Q: What does r2SCAN give for monoclinic Pb2BiNbO6 (space group C2/m)?
A: The average nearest-neighbor distance at the 5-coordinate Pb site is 2.565 angstrom.

Q: What does r2SCAN give for monoclinic Ba2Mg6PbSi2 (space group Cm)?
A: The average nearest-neighbor distance at the 5-coordinate Pb site is 2.957 angstrom.

Task: estimate the HSE06 result for monoclinic Cs2BaPb2Te4 (space group C2/m).
Answer: average nearest-neighbor distance at the 5-coordinate Pb site 3.250 angstrom